First-principles data

| crystal | space group | case | theory | result |
|---|---|---|---|---|
| hexagonal ZnCaSi | P63/mmc | - | r²SCAN+rVV10 | density 3.56 g/cm³; energy above competing phases -52 meV/atom; cohesive energy 3.44 eV/atom; states at Fermi level 0.13 per eV per atom |
| triclinic Ti10SmCa8NaSi10O50 | P1 | (001) face | DFT (r2SCAN) | surface energy 1.25 J/m² |
| Ag2CrO2 | P-3m1 | - | DFT (r2SCAN) | bulk modulus 141 GPa |
| orthorhombic SrSc2O4 (strontium scandate) | Pnma | (101) face | DFT (r2SCAN) | surface energy 1.48 J/m² |